Calculated properties

Cd3Se2Te (Imm2), (0 1 0) slab, 13.2-Å-thick slab; EV93; E_vac − E_CBM 3.7 eV